Calculated properties

We ran ωB97M-V//ωB97X-D3(BJ) on the gas-phase dissociation Ta(NtBu)Br2⁺ → Ta(NtBu)Br⁺ + Br (remark: not checked against measurements) and found that its dissociation energy at 0 K is 3.85 eV.
We ran ωB97M-V//ωB97X-D3(BJ) on PH2F⁺ → F⁺ + PH2 in the gas phase (remark: not checked against measurements) and found that its dissociation energy at 0 K is 12.23 eV.
When gas-phase fragmentation of the SeS2⁻ anion to S⁻ and neutral SeS is calculated with ωB97M-V//ωB97X-D3(BJ) (remark: not checked against measurements), the dissociation energy at 0 K is 2.85 eV.
We ran ωB97M-V//ωB97X-D3(BJ) on the gas-phase dissociation NH2Cl⁻ (in loosely held pieces) → NH2⁻ + Cl (remark: not checked against measurements) and found that its dissociation energy at 0 K is 3.37 eV.
We ran ωB97M-V//ωB97X-D3(BJ) on the gas-phase dissociation BCl2(NEtMe)⁺ → BCl(NEtMe) + Cl⁺ (remark: not checked against measurements) and found that its dissociation energy at 0 K is 9.26 eV.
When CF3CH2CH3⁺ → H⁺ + CF3CH2CH2 in the gas phase (parent molecule: 1,1,1-trifluoropropane) is calculated with ωB97M-V//ωB97X-D3(BJ) (remark: not checked against measurements), the dissociation energy at 0 K is 6.30 eV.
When gas-phase fragmentation of the RuFCl2⁻ anion to F⁻ and neutral RuCl2 is calculated with ωB97M-V//ωB97X-D3(BJ) (remark: not checked against measurements), the dissociation energy at 0 K is 3.50 eV.
When the gas-phase dissociation Si(CH2tBu)Cl3⁻ → SiCl3 + CH2tBu⁻ is calculated with ωB97M-V//ωB97X-D3(BJ) (remark: not checked against measurements), the dissociation energy at 0 K is 4.10 eV.
We ran ωB97M-V//ωB97X-D3(BJ) on gas-phase fragmentation of the InFBr2⁻ anion to F⁻ and neutral InBr2 (remark: not checked against measurements) and found that its dissociation energy at 0 K is 3.56 eV.
When the gas-phase dissociation SiMe(OMe)⁻ → Si(OMe) + CH3⁻ is calculated with ωB97M-V//ωB97X-D3(BJ) (remark: not checked against measurements; more diffuse functions might bind the anion more; the ion is at best metastable), the dissociation energy at 0 K is 3.17 eV.
When the gas-phase dissociation Al(NEt2)3⁻ → Al(NEt2)2⁻ + NEt2 is calculated with ωB97M-V//ωB97X-D3(BJ) (remark: not checked against measurements; the ion is at best metastable), the dissociation energy at 0 K is 2.45 eV.
When the CuH⁺ + H dissociation channel of the isolated, rearranged CuH2⁺ ion is calculated with ωB97M-V//ωB97X-D3(BJ) (remark: not checked against measurements; the double hybrid and the other functionals disagree), the dissociation energy at 0 K is 4.04 eV.